DFT results

Calculations on C15 LaOs2 (Fd-3m) with MACE-MPA-0 (machine-learned potential) yield an aggregate compressional wave velocity VP of 3.851 km s⁻¹, a transverse wave speed cT in a polycrystalline solid of 1.430 km s⁻¹ and an elastic Debye temperature θD of 179.9 K.